Calculated properties

LC-ωPBE run on Zn₄AlGaO₇ [P6₃/mmc] finished: calculated bandgap energy = 8.79 eV
PET-OMat-S (machine-learned potential) run on Hf3CoO [Cmcm] finished: compression modulus = 141 GPa
DFT (r2SCAN) run on MgNb₂S₄ [Imm2], at a pressure of 4 GPa finished: atomic volume = 17.8 A^3/atom
DFT (PBEsol) run on Mg2GeSiO6 [Cc], -2.4% uniaxial strain along [001] finished: atomic volume = 10.4 A^3/atom